Simulation summary

| compound | theory | shortest W–W interatomic distance [Å] |
|---|---|---|
| Σ11 (7 7 10)/(1 1 14)[1-10] asymmetric tilt grain boundary in bcc W | DFT (r2SCAN) | 2.49 |